Calculated properties

gaseous RhF (name: rhodium monofluoride) was studied in CCSD(T)//ωB97X-D3(BJ) (remark: not checked against measurements; a ground state's spin is unsure), where its AEA equals 1.35 eV.
gaseous Al(iPr)Cl2 (name: dichloro(isopropyl)aluminium) was studied in CCSD(T)//ωB97X-D3(BJ) (remark: not checked against measurements), where its AEA equals 0.91 eV and its VDE (anion) equals 1.95 eV.
gaseous ZnEt(SMe2) (name: (dimethyl sulfide)(ethyl)zinc) was studied in ωB97M-V//ωB97X-D3(BJ) (remark: not checked against measurements), where its electron affinity (adiabatic, anion in loosely held pieces) equals 0.82 eV.
Within r2SCAN-D4//ωB97X-D3(BJ), gaseous SbCl2 (name: antimony dichloride) (remark: not checked against measurements; a ground state's spin is unsure) is found to have an AEA of 1.73 eV and a VDE (anion) of 1.82 eV.
Within r2SCAN-D4//ωB97X-D3(BJ), gaseous C5F12 (name: perfluoropentane) (remark: not checked against measurements) is found to have an adiabatic electron affinity with substantial bond lengthening in the anion of 0.41 eV and a VDE (anion optimizes to a highly stretched structure) of 3.12 eV.
Within B2GP-PLYP-D3(BJ)//ωB97X-D3(BJ), gaseous nBuSH (name: 1-butanethiol) (remark: not checked against measurements; the ion is at best metastable) is found to have an electron affinity (adiabatic, anion in loosely held pieces) of -0.60 eV and a vertical detachment energy of the anion (weakly bound fragments) of 2.41 eV.
Within r2SCAN-D4//ωB97X-D3(BJ), gaseous OCH3 (name: methoxy radical) (remark: this method's mean absolute error is over its lab check's limit) is found to have an AEA of 1.39 eV.
Within ωB97M-V//ωB97X-D3(BJ), gaseous CH3OCF2 (remark: not checked against measurements) is found to have an electron affinity (adiabatic, anion rearranged) of 3.93 eV.
gaseous NO2 (name: nitrogen dioxide) was studied in ωB97M-V//ωB97X-D3(BJ), where its AEA equals 2.27 eV.
Within CCSD(T)//ωB97X-D3(BJ), gaseous Ru(CNMe) (name: (methyl isocyanide)ruthenium) (remark: not checked against measurements; spin-contaminated) is found to have an AEA of 1.16 eV and a VDE (anion) of 1.26 eV.
Within CCSD(T)//ωB97X-D3(BJ), gaseous GaEt3 (name: triethylgallium (TEGa)) (remark: not checked against measurements; the ion is at best metastable) is found to have an AEA of 0.01 eV and a VDE (anion) of 0.74 eV.
gaseous TiCl3(SMe2) (name: trichloro(dimethyl sulfide)titanium) was studied in ωB97M-V//ωB97X-D3(BJ) (remark: not checked against measurements), where its AEA equals 1.76 eV.
gaseous BCl3(NMe3) (name: trichloro(trimethylamine)boron) was studied in r2SCAN-D4//ωB97X-D3(BJ) (remark: not checked against measurements; the ion is at best metastable; a dipole-bound anion wouldn't show in this basis), where its electron affinity (adiabatic, anion in loosely held pieces) equals -0.35 eV.
gaseous Ni(C2Me2)(CO)3 (name: (2-butyne)tricarbonylnickel) was studied in ωB97M-V//ωB97X-D3(BJ) (remark: not checked against measurements), where its electron affinity (adiabatic, anion in loosely held pieces) equals 0.47 eV and its vertical detachment energy of the anion (weakly bound fragments) equals 1.08 eV.
gaseous SiMe(OH) (name: hydroxo(methyl)silicon) was studied in B2GP-PLYP-D3(BJ)//ωB97X-D3(BJ) (remark: not checked against measurements; more diffuse functions might bind the anion more; the ion is at best metastable), where its AEA equals 0.00 eV and its VDE (anion) equals 0.10 eV.
gaseous ZrBr2 (name: zirconium dibromide) was studied in B2GP-PLYP-D3(BJ)//ωB97X-D3(BJ) (remark: not checked against measurements; a ground state's spin is unsure), where its AEA equals 1.53 eV and its VDE (anion) equals 1.55 eV.
gaseous HfEt(NMe2)2 (name: bis(dimethylamido)(ethyl)hafnium) was studied in ωB97M-V//ωB97X-D3(BJ) (remark: not checked against measurements; more diffuse functions might bind the anion more), where its AEA equals 0.18 eV and its VDE (anion) equals 0.19 eV.
gaseous HfCl(NH2)3 (name: triamidochlorohafnium) was studied in PBE0-D3(BJ)//ωB97X-D3(BJ) (remark: not checked against measurements; the ion is at best metastable; a dipole-bound anion wouldn't show in this basis), where its AEA equals -0.37 eV.
Within ωB97M-V//ωB97X-D3(BJ), gaseous C2F5I (name: pentafluoroiodoethane) (remark: not checked against measurements) is found to have an AEA of 1.38 eV and a VDE (anion) of 2.94 eV.
gaseous GeMe3Br (name: bromotrimethylgermane) was studied in B2GP-PLYP-D3(BJ)//ωB97X-D3(BJ) (remark: not checked against measurements; the ion is at best metastable; a dipole-bound anion wouldn't show in this basis), where its electron affinity (adiabatic, anion in loosely held pieces) equals -0.23 eV.
gaseous MnI(CO)3 (name: tricarbonyliodomanganese) was studied in B2GP-PLYP-D3(BJ)//ωB97X-D3(BJ) (remark: not checked against measurements; a ground state's spin is unsure; spin-contaminated), where its AEA equals 1.64 eV.
Within r2SCAN-D4//ωB97X-D3(BJ), gaseous BuPO3H2 (name: butylphosphonic acid) (remark: not checked against measurements; more diffuse functions might bind the anion more; the ion is at best metastable) is found to have an AEA of -0.13 eV and a VDE (anion) of 0.25 eV.
Within r2SCAN-D4//ωB97X-D3(BJ), gaseous C6F14 (name: perfluorohexane) (remark: not checked against measurements) is found to have an adiabatic electron affinity with substantial bond lengthening in the anion of 0.36 eV and a VDE (anion optimizes to a highly stretched structure) of 3.08 eV.
Within r2SCAN-D4//ωB97X-D3(BJ), gaseous GeEt3Cl (name: chlorotriethylgermane) (remark: not checked against measurements; the ion is at best metastable; a dipole-bound anion wouldn't show in this basis) is found to have an AEA of -0.20 eV.
gaseous MoF4(SH) (name: tetrafluoro(sulfanyl)molybdenum) was studied in ωB97M-V//ωB97X-D3(BJ) (remark: not checked against measurements), where its AEA equals 3.03 eV.
Within ωB97M-V//ωB97X-D3(BJ), gaseous (CH3)2NCHC(CH3)2OH (remark: not checked against measurements) is found to have an AEA of 0.21 eV.
Within ωB97M-V//ωB97X-D3(BJ), gaseous CH3C(O)OCH2 (remark: not checked against measurements; a structure keeps a stray imaginary mode) is found to have an AEA of 0.55 eV.
gaseous Si(OMe)3(O2CH) (name: (formato)trimethoxysilane) was studied in r2SCAN-D4//ωB97X-D3(BJ) (remark: not checked against measurements; the ion is at best metastable), where its AEA equals -0.22 eV and its VDE (anion) equals 2.01 eV.
gaseous SiMe(SiMe3) (name: methyl(trimethylsilyl)silicon) was studied in ωB97M-V//ωB97X-D3(BJ) (remark: not checked against measurements), where its AEA equals 1.04 eV.
Within PBE0-D3(BJ)//ωB97X-D3(BJ), gaseous GeMe(OMe)3 (name: trimethoxy(methyl)germane) (remark: not checked against measurements; the ion is at best metastable) is found to have an AEA of -0.34 eV and a VDE (anion) of 1.71 eV.
gaseous SbH3 (name: antimony trihydride) was studied in B2GP-PLYP-D3(BJ)//ωB97X-D3(BJ) (remark: not checked against measurements; the ion is at best metastable), where its AEA equals -0.72 eV and its VDE (anion) equals 0.49 eV.
Within ωB97M-V//ωB97X-D3(BJ), gaseous CH3NHCNCH3 (remark: not checked against measurements) is found to have an AEA of 0.88 eV.